DFT results

Li2SiO3 (lithium metasilicate) (Cmc21), (110) facet, 13.7 Å film | DFT-LDA | ionisation energy 7.11 eV
GaInSe2 (P-3m1), two-dimensional structure, 1 layer | r2SCAN+D3(BJ) (remark: doubtful) | ionisation energy 6.36 eV
cotunnite-type calcium hydride(100), 11.8 Å film | PBE+D3 | ionisation energy 5.62 eV
PdSeS (P21/c), (010) surface, 5.7 Å film | vdW-DF2 | ionisation energy 5.49 eV
Si2GeSn(11-20) (R3m), 6.1 Å film, hydrogen-capped | r2SCAN meta-GGA | ionisation energy 4.88 eV
TiSiO4 (Cmmm), (100) surface, 9.4 Å film | GGA-PBE | ionisation energy 7.45 eV
M'-yttrium tantalate(010), 16.3 Å film | GGA-PBE | ionisation energy 7.40 eV
GaInSbAs(11-20) (P3m1), 6.4 Å film | DFT-LDA | ionisation energy 5.04 eV